Simulation summary

CuCd2GaSe4 [I-42m]
functional: r²SCAN+rVV10
particle elongation (Gibbs–Wulff construction): 1.07
flatness of the equilibrium crystal habit: 1
Wulff area ratio A_{hkl}/A_total for the dominant form: 54 %
weighted surface energy γ̄ (Wulff shape): 0.523 J/m^2
5 nm particle formation energy: -0.517 eV per atom
Wulff crystal sphericity: 0.93

NaTa2C3 (sodium tantalum carbide) [#164]
functional: r²SCAN
remark: with most of the surface rearranged
particle elongation (Gibbs–Wulff construction): 1.53
flatness of the equilibrium crystal habit: 1
Wulff area ratio A_{hkl}/A_total for the dominant form: 46 %
weighted surface energy γ̄ (Wulff shape): 0.90 J/m^2
5 nm particle formation energy: 0.073 eV per atom
Wulff crystal sphericity: 0.92

Sc7As2Te2 [Imm2]
functional: r²SCAN
particle elongation (Gibbs–Wulff construction): 1.12
flatness of the equilibrium crystal habit: 1.136
Wulff area ratio A_{hkl}/A_total for the dominant form: 21 %
weighted surface energy γ̄ (Wulff shape): 0.98 J/m^2
5 nm particle formation energy: -0.895 eV per atom
Wulff crystal sphericity: 0.95

Fe3Co4Ge (iron cobalt germanide) [#123]
functional: r²SCAN
particle elongation (Gibbs–Wulff construction): 1
flatness of the equilibrium crystal habit: 1.01
weighted surface energy γ̄ (Wulff shape): 2.413 J/m^2
5 nm particle formation energy: 0.014 eV per atom
Wulff crystal sphericity: 0.95

Hf5TiN6 [C2/m]
functional: r²SCAN
particle elongation (Gibbs–Wulff construction): 1
flatness of the equilibrium crystal habit: 1
weighted surface energy γ̄ (Wulff shape): 1.639 J/m^2
5 nm particle formation energy: -1.742 eV per atom
Wulff crystal sphericity: 0.81

X2-Sc2SiO5
functional: r²SCAN
particle elongation (Gibbs–Wulff construction): 1.24
flatness of the equilibrium crystal habit: 1.05
Wulff area ratio A_{hkl}/A_total for the dominant form: 24 %
weighted surface energy γ̄ (Wulff shape): 1.19 J/m^2
5 nm particle formation energy: -3.442 eV per atom
Wulff crystal sphericity: 0.92

Rb2SiSeS2 [#12]
functional: r²SCAN+rVV10
particle elongation (Gibbs–Wulff construction): 1.27
flatness of the equilibrium crystal habit: 1.142
Wulff area ratio A_{hkl}/A_total for the dominant form: 36 %
weighted surface energy γ̄ (Wulff shape): 0.27 J/m^2
5 nm particle formation energy: -1.195 eV per atom
Wulff crystal sphericity: 0.90

In2SnTe (indium tin telluride) [#122]
functional: r²SCAN+rVV10
particle elongation (Gibbs–Wulff construction): 1.08
flatness of the equilibrium crystal habit: 1
Wulff area ratio A_{hkl}/A_total for the dominant form: 36 %
weighted surface energy γ̄ (Wulff shape): 0.514 J/m^2
5 nm particle formation energy: -0.055 eV per atom
Wulff crystal sphericity: 0.96

Sr3InO (strontium indium oxide) [#221]
functional: r²SCAN
particle elongation (Gibbs–Wulff construction): 1
flatness of the equilibrium crystal habit: 1
weighted surface energy γ̄ (Wulff shape): 0.678 J/m^2
5 nm particle formation energy: -1.312 eV per atom
Wulff crystal sphericity: 0.94

Pa-Cu-Ga compound PaCu2Ga2 [#129]
functional: r²SCAN
particle elongation (Gibbs–Wulff construction): 1.06
flatness of the equilibrium crystal habit: 1
Wulff area ratio A_{hkl}/A_total for the dominant form: 29 %
weighted surface energy γ̄ (Wulff shape): 1.65 J/m^2
5 nm particle formation energy: -0.095 eV per atom
Wulff crystal sphericity: 0.97

Ta-W compound Ta3W2 [#139]
functional: r²SCAN
particle elongation (Gibbs–Wulff construction): 1
flatness of the equilibrium crystal habit: 1.081
weighted surface energy γ̄ (Wulff shape): 3.02 J/m^2
5 nm particle formation energy: 0.322 eV per atom
Wulff crystal sphericity: 0.95

Ba-In compound Ba5In [#12]
functional: r²SCAN+rVV10
particle elongation (Gibbs–Wulff construction): 1.12
flatness of the equilibrium crystal habit: 1.114
Wulff area ratio A_{hkl}/A_total for the dominant form: 22 %
weighted surface energy γ̄ (Wulff shape): 0.40 J/m^2
5 nm particle formation energy: -0.029 eV per atom
Wulff crystal sphericity: 0.93